Simulation summary

Within r2SCAN+U, CoVO$_3$F (No. 11) is found to have a lesser of the donor's d share of the valence edge and the acceptor's d share of the conduction edge of 74 %. Within DFT-r2SCAN, Ni2Pd3Au2O8 (P-1) (remark: the magnetic order is undecided) is found to have a magnetic moment of 0.13 μB per atom. Within DFT-r2SCAN, beta1-divanadium hydride is found to have a formation energy of -0.18 eV per atom. CrCoAs (No. 189) was studied in DFT-r2SCAN, where its density equals 7.74 g/cm³, its energy above competing phases equals 47 meV/atom, its cohesive energy equals 3.92 eV/atom and its states at Fermi level equals 0.37 per eV per atom. Within DFT-r2SCAN, ZnCo$_3$S$_4$ (No. 121) is found to have a formation energy of -0.61 eV per atom. Within r2SCAN+rVV10, thallium hexachlorostannate (No. 225) is found to have a computed least direct gap's slope with the logarithm of the volume of 1.44 eV. Within r2SCAN+U, Tl$_2$CuNiCl$_6$ (No. 123) is found to have a magnetic moment of 0.00 μB per atom. Ce$_3$Mo$_2$N$_6$ (No. 139) was studied in DFT-r2SCAN, where its volume equals 13.8 Å³ per atom. PaZrAs$_2$ (No. 166) (NSP calculation) was studied in DFT-r2SCAN, where its density equals 8.84 g/cm³, its cohesive energy equals 5.71 eV/atom and its states at Fermi level equals 0.886 per eV per atom. Al(CN$_2$)(NH$_2$) (No. 46) was studied in DFT-PBE, where its formation energy equals -0.48 eV per atom. Within DD-r2SCANH with spin-orbit coupling, RbIF$_4$ (No. 140) is found to have a computed band gap of 7.13 eV. Within DFT-PBE, NiTi(BO$_3$)$_2$ (No. 148) is found to have a computed least direct gap of 1.53 eV.